Formula	Symmetry	Method	Remark	Mixing enthalpy with respect to R-3m YIn3N4 and R-3m YAl3N4 [meV atom⁻¹]
Y2Al5InN8	R-3m	PET-OMAD-S+D3(BJ) (machine-learned potential)	doubtful: the cell and its end members may not have kept one structure	34.30